DFT results

ωB97X-D3(BJ) predicts that the transition state of the gas-phase oxygen transfer NbHCp2 + N2O → NbH(O)Cp2 + N2 (on the triplet surface) has a N-O distance (breaking bond) of 1.56 Å, a N-O Mayer bond order (breaking bond) of 0.69, a Nb-O distance (forming bond) of 2.07 Å and a Nb-O Mayer bond order (forming bond) of 0.74.